1. Si, doped with 10^20.7 cm⁻³ B, grown at 900 °C with 10^−2.5 bar of hydrogen, annealed at 400 °C: our DFT code (r2SCAN) base-10 logarithm of the hole concentration per cm³ 20.69, supersaturation of the dopant 0.530 eV
2. (Zn, Ag)-codoped CuGaSe₂ (10^16 and 10^20.7 cm⁻³, respectively) annealed at 400 °C following growth at 950 °C with anion share 1, copper share 0.5 and a hydrogen partial pressure of 10^−2 bar: HSE (33% exact exchange) defect energies with mass action base-10 logarithm of the hole concentration per cm³ 19.89, base-10 logarithm of the equilibrium solubility in cm⁻³ 21.25, supersaturation of the dopant -0.156 eV
3. Si, doped with 10^19.45 cm⁻³ B, grown at 1200 °C: VASP (PBEsol with hybrid band edges) base-10 logarithm of the hole concentration per cm³ 19.45, base-10 logarithm of the compensating charge per cubic centimeter 13.13, supersaturation of the dopant -0.256 eV
4. CuI with 10^16.5 lithium dopant atoms per cubic centimetre, synthesized at 350 °C with the anion share set to 0.4: VASP (PBEsol with hybrid band edges) base-10 logarithm of the hole concentration per cm³ 18.59, base-10 logarithm of the compensating charge per cubic centimeter 18.43, base-10 logarithm of the equilibrium solubility in cm⁻³ 21.43, supersaturation of the dopant -0.610 eV
5. tantalum-doped WS₂ with a dopant concentration of 10^20.7 cm⁻³, annealed at 425 °C after growth at 800 °C, an anion share of 0.7 and a hydrogen partial pressure of 10^−3.5 bar: VASP (PBEsol) (remark: hydrogen from H2 or its compound with the anion, whichever gives it the lower chemical potential) base-10 logarithm of the hole concentration per cm³ 20.70, supersaturation of the dopant -0.0790 eV
6. GaAs with 10^19.3 magnesium dopant atoms per cubic centimetre, synthesized at 1000 °C with the anion share set to 0.65: VASP (PBEsol with hybrid band edges) base-10 logarithm of the hole concentration per cm³ 19.28, acceptor binding energy 0.0203 eV, base-10 logarithm of the equilibrium solubility in cm⁻³ 19.25, supersaturation of the dopant 0.0218 eV
7. solid solution of 40% Si in Ge grown at 900 °C and containing 10^17.2 Ga dopant atoms per cm³: VASP (PBEsol with hybrid band edges) base-10 logarithm of the hole concentration per cm³ 17.17, supersaturation of the dopant -1.14 eV
8. gallium-doped silicon grown at 1200 °C with a dopant concentration of 10^19.6 cm⁻³: HSE (25% exact exchange in Si, 33% in Ge) defect energies with mass action base-10 logarithm of the hole concentration per cm³ 19.60, base-10 logarithm of the equilibrium solubility in cm⁻³ 20.06, supersaturation of the dopant -0.250 eV
9. ZnTe, doped with 10^17.3 cm⁻³ Li, grown at 800 °C with anion share 1: VASP (PBEsol with hybrid band edges) base-10 logarithm of the hole concentration per cm³ 17.43, base-10 logarithm of the compensating charge per cubic centimeter 15.54, base-10 logarithm of the equilibrium solubility in cm⁻³ 20.68, supersaturation of the dopant -0.740 eV
10. (Ta, O)-codoped MoS₂ (10^18.5 and 10^16.6 cm⁻³, respectively) grown at 1100 °C with anion share 1 under a hydrogen partial pressure of 10^−4 bar and post-annealed at 600 °C: our DFT code (r2SCAN) (remark: hydrogen from H2 or its compound with the anion, whichever gives it the lower chemical potential) base-10 logarithm of the hole concentration per cm³ 18.02, acceptor binding energy 0.0980 eV, supersaturation of the dopant -0.456 eV
11. 4H polytype of SiC containing 10^18.8 Al dopant atoms/cm³ after growth at 1350 °C in a 10^−1 bar hydrogen ambient with anion share 0.5: VASP (PBEsol with hybrid band edges) (remark: hydrogen from H2 or its compound with the anion, whichever gives it the lower chemical potential) base-10 logarithm of the hole concentration per cm³ 16.40, acceptor binding energy 0.354 eV, base-10 logarithm of the equilibrium solubility in cm⁻³ 18.77, supersaturation of the dopant 0.0152 eV
12. aluminum-doped 4H-SiC with a doping concentration of 10^17.9 cm⁻³, annealed at 1250 °C after growth at 2200 °C, an anion share of 1 and a hydrogen pressure of 10^−3 bar: VASP (PBEsol with hybrid band edges) (remark: hydrogen from H2 or its compound with the anion, whichever gives it the lower chemical potential) base-10 logarithm of the hole concentration per cm³ 15.78, base-10 logarithm of the compensating charge per cubic centimeter 15.06, supersaturation of the dopant -1.80 eV
13. AlSb with 10^18.7 silicon dopant atoms per cubic centimetre, synthesized at 525 °C with the anion share set to 0.4: our DFT code (r2SCAN) base-10 logarithm of the hole concentration per cm³ 18.69, supersaturation of the dopant 0.112 eV
14. solid solution of 30 mol% MoS₂ in WS₂, Nb-doped at a level of 10^20.7 cm⁻³, grown under hydrogen (10^−4 bar, 900 °C, anion share 1) and thermally annealed at 550 °C: VASP (PBEsol with hybrid band edges) (remark: hydrogen from H2 or its compound with the anion, whichever gives it the lower chemical potential) base-10 logarithm of the hole concentration per cm³ 20.70, base-10 logarithm of the equilibrium solubility in cm⁻³ 20.40, supersaturation of the dopant 0.300 eV
15. zinc-doped GaAs with a dopant concentration of 10^19.3 cm⁻³, annealed at 400 °C after growth at 500 °C, an anion share of 0.2 and a hydrogen partial pressure of 10^−1 bar: our DFT code (r2SCAN) base-10 logarithm of the hole concentration per cm³ 19.30, supersaturation of the dopant -0.105 eV
16. CdTe (Li doping 10^20.7/cm³, S doping 10^20.5/cm³, growth temp. 1000°C, anion share 1): VASP (PBEsol) base-10 logarithm of the hole concentration per cm³ 20.10, base-10 logarithm of the compensating charge per cubic centimeter 20, base-10 logarithm of the equilibrium solubility in cm⁻³ 20.57, supersaturation of the dopant 0.0175 eV
17. MoSe2, doped with 10^20.67 cm⁻³ Nb, grown at 1100 °C with anion share 1: VASP (PBEsol with hybrid band edges) base-10 logarithm of the hole concentration per cm³ 20.67, acceptor binding energy 0.147 eV, base-10 logarithm of the equilibrium solubility in cm⁻³ 20.45, supersaturation of the dopant 0.167 eV
18. Si with 47% Ge, doped with 10^20.18 cm⁻³ Ga, grown at 900 °C: HSE (25% exact exchange in Si, 33% in Ge) defect energies in mass action base-10 logarithm of the hole concentration per cm³ 20.18, base-10 logarithm of the equilibrium solubility in cm⁻³ 20.24, supersaturation of the dopant -0.0334 eV
19. gallium-doped germanium grown at 650 °C with a dopant concentration of 10^20.4 cm⁻³: our DFT code (r2SCAN) base-10 logarithm of the hole concentration per cm³ 20.40, base-10 logarithm of the equilibrium solubility in cm⁻³ 20.78
20. BP with 10^19.05 beryllium dopant atoms per cubic centimetre, synthesized at 1100 °C with the anion share set to 1: VASP (PBEsol with hybrid band edges) base-10 logarithm of the hole concentration per cm³ 18.82, acceptor binding energy 0.0792 eV, base-10 logarithm of the compensating charge per cubic centimeter 17.06, supersaturation of the dopant 0.404 eV
21. solid solution of 50 mol% GaSb in GaAs, Zn-doped at a level of 10^19.3 cm⁻³, after growth at 550 °C with anion share 0.3: HSE (33% exact exchange) defect energies with PBEsol corrections in mass action base-10 logarithm of the hole concentration per cm³ 19.30, base-10 logarithm of the compensating charge per cubic centimeter 13.1
22. BP, doped with 10^17.11 cm⁻³ C, grown at 1050 °C with anion share 0 and 10^−1 bar of hydrogen, annealed at 700 °C: HSE (25% exact exchange, 33% in cubic BN) defect energies in mass action base-10 logarithm of the hole concentration per cm³ 17.05, base-10 logarithm of the compensating charge per cubic centimeter 15.06, supersaturation of the dopant -0.0175 eV
23. GaSe with 10^18 cadmium dopant atoms per cubic centimetre, synthesized at 900 °C with the anion share set to 1: VASP (PBEsol) base-10 logarithm of the hole concentration per cm³ 17.79, base-10 logarithm of the compensating charge per cubic centimeter 16.94, supersaturation of the dopant -0.110 eV
24. GaAs with 20% GaP, doped with 10^19.2 cm⁻³ C, grown at 1000 °C with anion share 0.8 and 10^−1.5 bar of hydrogen, annealed at 375 °C: VASP (PBEsol) base-10 logarithm of the hole concentration per cm³ 19.18, acceptor binding energy 0.0240 eV, supersaturation of the dopant 1.43 eV
25. GaSb with 10^20.7 beryllium dopant atoms per cubic centimetre, synthesized at 700 °C with the anion share set to 0.85: HSE (33% exact exchange) defect energies in mass action base-10 logarithm of the hole concentration per cm³ 20.57, base-10 logarithm of the equilibrium solubility in cm⁻³ 20.25, supersaturation of the dopant 0.253 eV
26. ZnTe with 3% MgTe, doped with 10^18 cm⁻³ P, grown at 500 °C with anion share 0.25 and 10^−1 bar of hydrogen, annealed at 450 °C: VASP (PBEsol) base-10 logarithm of the hole concentration per cm³ 17.85, supersaturation of the dopant -0.444 eV
27. niobium-doped WSe₂ with a dopant concentration of 10^20.5 cm⁻³, annealed at 475 °C after growth at 1100 °C, an anion share of 0.8 and a hydrogen partial pressure of 10^−1.5 bar: our DFT code (r2SCAN) base-10 logarithm of the hole concentration per cm³ 20.50, acceptor binding energy 0.0823 eV, base-10 logarithm of the equilibrium solubility in cm⁻³ 21.03, supersaturation of the dopant -0.348 eV
28. diamond (C) doped with boron to 10^18.65 cm⁻³ at a growth temperature of 1700 °C: VASP (PBEsol with hybrid band edges) base-10 logarithm of the hole concentration per cm³ 16.26, base-10 logarithm of the equilibrium solubility in cm⁻³ 19.76, supersaturation of the dopant -0.761 eV
29. sodium-doped SnS with a dopant concentration of 10^19.65 cm⁻³, annealed at 250 °C after growth at 550 °C, an anion share of 1 and a hydrogen partial pressure of 10^−2 bar: HSE (33% exact exchange) defect energies in mass action (remark: hydrogen from H2 or its compound with the anion, whichever gives it the lower chemical potential) base-10 logarithm of the hole concentration per cm³ 19.68, base-10 logarithm of the compensating charge per cubic centimeter 15.53, supersaturation of the dopant -0.0894 eV
30. InP with 10^18 magnesium dopant atoms per cubic centimetre, synthesized at 600 °C with the anion share set to 1: our DFT code (r2SCAN) base-10 logarithm of the hole concentration per cm³ 17.92, base-10 logarithm of the compensating charge per cubic centimeter 13.66, base-10 logarithm of the equilibrium solubility in cm⁻³ 16.36, supersaturation of the dopant 0.406 eV
31. CuScO₂ containing 10^17.8 Mg atoms/cm³, grown at 450 °C, anion richness 0 (0 = anion-poor, 1 = anion-rich) and copper share 1: VASP (PBEsol with hybrid band edges) base-10 logarithm of the hole concentration per cm³ 17.18, base-10 logarithm of the compensating charge per cubic centimeter 15.3, supersaturation of the dopant -0.0746 eV
32. solid solution of 30 mol% CuBr in CuI, Li-doped at a level of 10^15 cm⁻³, after growth at 250 °C with anion share 0.85: VASP (PBEsol with hybrid band edges) base-10 logarithm of the hole concentration per cm³ 18.52, base-10 logarithm of the compensating charge per cubic centimeter 17.64